## monoclinic Co4Ni3Ir [P2/m, monoclinic]
GGA-PBEsol results
density: 11.40 g/cm³
average distance from each atom to its closest neighbor: 2.446 Å
lattice parameter along the a axis: 4.337 Å
unit-cell parameter b: 2.502 Å
lattice parameter c: 8.221 Å
conventional-cell β: 99.68 deg